A C atom (bonded to 2 H and O, and to Ni of the surface) of intact adsorbed HCHO on clean NiAl(110) surface (adsorption density 1.08 nm⁻²) was studied in r²SCAN on r²SCAN+rVV10 geometries, where its Bader charge of C (ground state) equals 0.22 e, its Bader charge of C (with the core hole, counting its charge) equals -0.64 e and its adsorbate's gain of Bader electrons with the core hole (which overstates the charge transfer) equals 0.73.
Within r²SCAN on r²SCAN+rVV10 geometries, a C atom (bonded to 3 H and C; one of 2 alike) of intact adsorbed acetylacetone (enol) on clean Al(111) surface (adsorption density 0.91 nm⁻²) (remark: the hole is probably overscreened in this small cell) is found to have a Bader charge of C (with the core hole, counting its charge) of -1.15 e and an adsorbate's gain of Bader electrons with the core hole (which overstates the charge transfer) of 0.39.
A C atom (in C5H13O2Si; bonded to 3 H and C) of the adsorbed product of the step Si-H* + Si(nPr)(OMe)3 → Si-Si(nPr)(OMe)2* + MeOH on H-terminated Si(100)-(2×1) (one H per dimer atom) (adsorption density 0.85 nm⁻²) was studied in r²SCAN on r²SCAN+rVV10 geometries (remark: the product may have lower forms), where its Bader charge of C (ground state) equals -0.01 e, its Bader charge of C (with the core hole, counting its charge) equals -1.12 e and its adsorbate's gain of Bader electrons with the core hole (which overstates the charge transfer) equals 0.28.
A C atom (bonded to H and 2 C, and to Ga of the surface) of intact adsorbed InCp on InGaZnO₄ (amorphous, 6.9 surface OH per nm²) (adsorption density 0.86 nm⁻²) was studied in r²SCAN on r²SCAN+rVV10 geometries (remark: one small patch, and a learned potential made the glass; the surface is metastable, as it has a lower form; partly dissociated, with a bond stretched by over 18%), where its Bader charge of C (ground state) equals -0.31 e, its Bader charge of C (with the core hole, counting its charge) equals -1.32 e and its adsorbate's gain of Bader electrons with the core hole (which overstates the charge transfer) equals 0.24.
Within r²SCAN on r²SCAN+rVV10 geometries, a C atom (in a molecule with no bond to the surface; bonded to 2 C and Si) of intact adsorbed SiPh(OMe)3 on SiO₂ (amorphous, 4.1 surface OH per nm²) (adsorption density 0.69 nm⁻²) (remark: one small patch, and a learned potential made the glass; the surface is metastable, as it has a lower form) is found to have a Bader charge of C (ground state) of -0.68 e, a Bader charge of C (with the core hole, counting its charge) of -1.52 e and an adsorbate's gain of Bader electrons with the core hole (which overstates the charge transfer) of 0.06.
Within r²SCAN on r²SCAN+rVV10 geometries, a C atom (in C3H8HfN; bonded to 2 H, N and C) of the adsorbed product of the step O-H* + (O)2Hf(NEtMe)2* → (O)3Hf(NEtMe)* + HNEtMe (earlier: Hf(NEtMe)4 binds at O-H and loses NEtMe as HNEtMe, then the grafted group loses NEtMe as HNEtMe to another O-H) on surface-hydroxylated (0001) α-Al₂O₃ (areal density of bridging OH = 15.3 nm⁻²) (adsorption density 0.73 nm⁻²) (remark: the product may have lower forms) is found to have a Bader charge of C (ground state) of 0.45 e, a Bader charge of C (with the core hole, counting its charge) of -0.71 e and an adsorbate's gain of Bader electrons with the core hole (which overstates the charge transfer) of 0.15.
Within r²SCAN on r²SCAN+rVV10 geometries, a C atom (in C8H10O2Ru; bonded to 3 C and Ru; one of 2 alike) of the adsorbed product of the step Ru(dmbd)(CO)3 → Ru(dmbd)(CO)2* + CO* (dmbd = 2,3-dimethylbutadiene) on bare Mo(110) (coverage 0.89 per nm²) (remark: the product may have lower forms) is found to have a Bader charge of C (ground state) of -0.11 e and a range of the initial-state C 1s shifts over the like atoms (highest less lowest) of 0.09 eV.
Within r²SCAN on r²SCAN+rVV10 geometries, a C atom (in C2H5Al; bonded to 3 H and C) of the adsorbed product of the step N-H* + N-AlEt2* → (N)2AlEt* + C2H6 (earlier: AlEt3 monomer binds at N-H and loses Et as C2H6) on AlN(101̄0) fully covered with Al-NH₂ and N-H groups (one NH₂ per top Al, one H per top N) (adsorption density 1.08 nm⁻²) (remark: the product may have lower forms) is found to have a Bader charge of C (ground state) of 0.04 e, a Bader charge of C (with the core hole, counting its charge) of -1.08 e and an adsorbate's gain of Bader electrons with the core hole (which overstates the charge transfer) of 0.11.
A C atom (in CH3; bonded to 3 H, and to 2 Ru and Al of the surface) of reacted ZnMe2 (split into CH3Zn (on Ru) and CH3 (on Al and Ru)) on clean RuAl(110) surface (adsorption density 1.00 nm⁻²) was studied in r²SCAN on r²SCAN+rVV10 geometries (remark: other products may be lower), where its Bader charge of C (ground state) equals -0.59 e, its Bader charge of C (with the core hole, counting its charge) equals -1.27 e and its adsorbate's gain of Bader electrons with the core hole (which overstates the charge transfer) equals 0.66.
A C atom (bonded to 3 H and In; one of 2 alike) of intact adsorbed InMe3 on NiSi(010) (clean surface, Pnma indexing, b = shortest axis) (adsorption density 0.89 nm⁻²) was studied in r²SCAN on r²SCAN+rVV10 geometries (remark: the thin slab distorts; the surface is metastable, as it has a lower form; partly dissociated, with a bond stretched by over 18%; at best metastable, as a reacted form is lower), where its Bader charge of C (ground state) equals -0.41 e, its Bader charge of C (with the core hole, counting its charge) equals -1.19 e and its adsorbate's gain of Bader electrons with the core hole (which overstates the charge transfer) equals 0.51.
Within r²SCAN on r²SCAN+rVV10 geometries, a C atom (in C5HF6O2; bonded to 3 F and C; C-F 1.31 to 1.42 Å, C-C 1.57 Å) of reacted hexafluoroacetylacetone (enol) (split into C5HF6O2 (on Ga and O) and H (on O)) on bare (010)-oriented β-Ga₂O₃ surface (adsorption density 0.73 nm⁻²) (remark: the surface is metastable, as it has a lower form; other products may be lower) is found to have a Bader charge of C (ground state) of 1.80 e.
Within r²SCAN on r²SCAN+rVV10 geometries, a C atom (bonded to N and 2 C; 2.1 Å above the adsorbate-free surface's top heavy atom) of intact adsorbed benzotriazole on (0001) face of ruthenium with 25% of its hcp hollows filled by oxygen in a 2×2 superstructure (adsorption density 0.99 nm⁻²) is found to have a Bader charge of C (ground state) of 0.38 e, a Bader charge of C (with the core hole, counting its charge) of -0.81 e and an adsorbate's gain of Bader electrons with the core hole (which overstates the charge transfer) of 0.82.
Within r²SCAN on r²SCAN+rVV10 geometries, a C atom (bonded to 3 H and C) of intact adsorbed acetic acid on clean Cu(111) surface (adsorption density 1.14 nm⁻²) is found to have a Bader charge of C (ground state) of -0.03 e.
A C atom (in C2H6N; bonded to 3 H and N; C-N 1.44 Å) of reacted Zr(NMe2)4 (split into C6H18N3Zr (on O and Zr) and C2H6N (on Zr)) on pristine monoclinic ZrO₂(1̄11) (adsorption density 0.75 nm⁻²) was studied in r²SCAN on r²SCAN+rVV10 geometries (remark: other products may be lower), where its Bader charge of C (ground state) equals 0.33 e, its Bader charge of C (with the core hole, counting its charge) equals -0.79 e and its adsorbate's gain of Bader electrons with the core hole (which overstates the charge transfer) equals 0.20.
Within r²SCAN on r²SCAN+rVV10 geometries, a C atom (bonded to O, and to 3 Rh of the surface) of intact adsorbed CO on bare Rh(111) (coverage 1.01 per nm²) is found to have a Bader charge of C (ground state) of 0.77 e, a Bader charge of C (with the core hole, counting its charge) of 0.06 e and an adsorbate's gain of Bader electrons with the core hole (which overstates the charge transfer) of 1.14.
A C atom (in CO; bonded to O, and to Co of the surface) of reacted Mo(CO)6 (split into C5MoO5 (on Co and Si) and CO (on Co)) on Si-terminated bare CoSi₂(111) surface (outermost trilayer Si-Co-Si) (adsorption density 0.91 nm⁻²) was studied in r²SCAN on r²SCAN+rVV10 geometries (remark: other products may be lower), where its Bader charge of C (ground state) equals 0.84 e, its Bader charge of C (with the core hole, counting its charge) equals 0.13 e and its adsorbate's gain of Bader electrons with the core hole (which overstates the charge transfer) equals 1.10.
Within r²SCAN on r²SCAN+rVV10 geometries, a C atom (bonded to H, 2 C and Ru; C-C 1.41 to 1.42 Å, C-Ru 2.24 Å; one of 6 alike) of gaseous (benzene)(1,3-cyclohexadiene)ruthenium (Ru(C6H6)(chd)) (isolated, in vacuum) is found to have a Bader charge of C (ground state) of -0.17 e, a Bader charge of C (with the core hole, counting its charge) of -1.25 e and a range of the initial-state C 1s shifts over the like atoms (highest less lowest) of 0.17 eV.
A C atom (bonded to 3 H and N; one of 8 alike) of intact adsorbed Zr(NMe2)4 on clean Ir(111) surface (adsorption density 0.98 nm⁻²) was studied in r²SCAN on r²SCAN+rVV10 geometries, where its Bader charge of C (ground state) equals 0.33 e, its Bader charge of C (with the core hole, counting its charge) equals -0.79 e, its adsorbate's gain of Bader electrons with the core hole (which overstates the charge transfer) equals 0.56 and its range of the initial-state C 1s shifts over the like atoms (highest less lowest) equals 0.42 eV.
Within r²SCAN on r²SCAN+rVV10 geometries, a C atom (bonded to H and 3 C) of gaseous pentamethylcyclopentadiene (C5Me5H) (isolated, in vacuum) is found to have a Bader charge of C (ground state) of -0.01 e and a Bader charge of C (with the core hole, counting its charge) of -1.10 e.
A C atom (in C6H6N; bonded to H and 2 C; one of 5 alike) of the adsorbed product of the step NH2* + aniline → NHPh* + NH3 on GaN(101̄0) fully covered with Ga-NH₂ and N-H groups (one NH₂ per top Ga, one H per top N) (adsorption density 1.01 nm⁻²) was studied in r²SCAN on r²SCAN+rVV10 geometries (remark: the product may have lower forms), where its Bader charge of C (ground state) equals 0.01 e, its Bader charge of C (with the core hole, counting its charge) equals -1.27 e, its adsorbate's gain of Bader electrons with the core hole (which overstates the charge transfer) equals 0.15 and its range of the initial-state C 1s shifts over the like atoms (highest less lowest) equals 0.28 eV.
Within r²SCAN, P on Si's site next to interstitial O in 4H-SiC (P63mc) (4H polytype, charge +1, on the Si site with 4 C at 1.88 to 1.89 Å and the C site with 4 Si at 1.88 to 1.90 Å) is found to have a Bader charge of C (one atom 2.8 Å from the defect's centre, the lower in value of 2 sorts there) of -2.75 e, a Bader charge of C (one atom 2.8 Å from the defect's centre, the higher in value of 2 sorts there) of -2.52 e, a Bader charge of Si (one atom 2.9 Å from the defect's centre) of 2.72 e, a Bader charge of C (one atom 3.0 Å from the defect's centre) of -2.70 e, a Bader charge of Si (one atom 3.2 Å from the defect's centre) of 2.72 e and a Bader charge of C (one atom 3.5 Å from the defect's centre) of -2.71 e.
Within r²SCAN on r²SCAN+rVV10 geometries, a C atom (bonded to O and 2 C; one of 2 alike) of intact adsorbed acetylacetone (enol) on clean GaAs(110) surface (adsorption density 0.74 nm⁻²) (remark: less sure, as electrons probably drifted into a level that the hole pulls down) is found to have a Bader charge of C (with the core hole, counting its charge) of -0.50 e and an adsorbate's gain of Bader electrons with the core hole (which overstates the charge transfer) of 0.63.
Within r²SCAN on r²SCAN+rVV10 geometries, a C atom (bonded to 2 C and O, and to Ta of the surface) of intact adsorbed hexafluoroacetylacetone (enol) on clean cubic TaN(100) in a distorted geometry (adsorption density 0.65 nm⁻²) (remark: the thin slab distorts; the surface is metastable, as it has a lower form) is found to have a Bader charge of C (ground state) of 0.20 e, a Bader charge of C (with the core hole, counting its charge) of -0.61 e and an adsorbate's gain of Bader electrons with the core hole (which overstates the charge transfer) of 0.63.
Within r²SCAN on r²SCAN+rVV10 geometries, a C atom (in C5H15N2Si; bonded to 3 H and N; one of 4 alike) of reacted SiMe2(NMe2)2 (split into C5H15N2Si (on W) and CH3 (on W)) on clean W(110) surface (adsorption density 0.88 nm⁻²) (remark: other products may be lower; the hole is probably overscreened in this small cell; a charge-transfer final state, so the main line may lie higher) is found to have a Bader charge of C (with the core hole, counting its charge) of -0.75 e and an adsorbate's gain of Bader electrons with the core hole (which overstates the charge transfer) of 0.62.
Within r²SCAN, interstitial carbon diffusion in IrSi (No. 62) (C adjacent to 3 Si and 1 Ir at the highest saddle of the three-dimensional diffusion path, with host Si shifted out of lattice positions) is found to have a Bader charge of C of -1.93 e and a Bader volume of C of 11.8 Å³.
A C atom (bonded to 3 H and C) of intact adsorbed MeCHO on Si₃N₄ (amorphous, 4.3 NH₂ + 4.3 NH per nm²) (adsorption density 0.86 nm⁻²) was studied in r²SCAN on r²SCAN+rVV10 geometries (remark: one small patch, and a learned potential made the glass; the surface is metastable, as it has a lower form; at best metastable, as a reacted form is lower), where its Bader charge of C (ground state) equals -0.04 e, its Bader charge of C (with the core hole, counting its charge) equals -1.11 e and its adsorbate's gain of Bader electrons with the core hole (which overstates the charge transfer) equals 0.24.
A C atom (bonded to 3 H and C) of intact adsorbed EtOH on bare TiSi₂ (001) substrate (C54 phase) (adsorption density 0.64 nm⁻²) was studied in r²SCAN on r²SCAN+rVV10 geometries (remark: the thin slab distorts; the surface is metastable, as it has a lower form), where its Bader charge of C (ground state) equals 0.04 e.
Within r²SCAN, the carbon-hydrogen pair (C(O)–Hᵢ) in c-In₂O₃ (charge +1, atom: C with 1 H at 1.11 Å, 1 O at 1.50 Å and 2 In at 2.09 to 2.31 Å, part of the defect) is found to have a Bader charge of C (ground state) of -0.25 e.
Within r²SCAN on r²SCAN+rVV10 geometries, a C atom (bonded to O and 2 C; one of 4 alike) of gaseous bis(acetylacetonato)nickel (Ni(acac)2) (isolated molecule) is found to have a Bader charge of C (ground state) of 0.82 e and a Bader charge of C (with the core hole, counting its charge) of -0.39 e.
Within r²SCAN on r²SCAN+rVV10 geometries, a C atom (in C6H16HfN2; bonded to 3 H and N; C-N 1.45 Å) of the adsorbed product of the step O-H* + O-Hf(NEtMe)3* → (O)2Hf(NEtMe)2* + HNEtMe (earlier: Hf(NEtMe)4 binds at O-H and loses NEtMe as HNEtMe) on HfO₂(1̄11) (monoclinic, hydroxylated, 2.3 terminal OH nm⁻² + 2.3 bridging OH nm⁻²) (adsorption density 0.76 nm⁻²) (remark: the product may have lower forms) is found to have a Bader charge of C (ground state) of 0.40 e, a Bader charge of C (with the core hole, counting its charge) of -0.74 e and an adsorbate's gain of Bader electrons with the core hole (which overstates the charge transfer) of 0.16.
A C atom (bonded to H, N and 2 C; one of 2 alike) of intact adsorbed SiH3(NiPr2) on bare TiN(100) (coverage 0.86 per nm²) was studied in r²SCAN on r²SCAN+rVV10 geometries, where its Bader charge of C (ground state) equals 0.40 e and its range of the initial-state C 1s shifts over the like atoms (highest less lowest) equals 0.21 eV.
A C atom (bonded to 3 H and N; one of 3 alike) of gaseous (tert-butylimido)tris(ethylmethylamido)tantalum (Ta(NtBu)(NEtMe)3) (isolated, in vacuum) was studied in r²SCAN on r²SCAN+rVV10 geometries, where its Bader charge of C (ground state) equals 0.36 e, its Bader charge of C (with the core hole, counting its charge) equals -0.73 e and its range of the initial-state C 1s shifts over the like atoms (highest less lowest) equals 0.33 eV.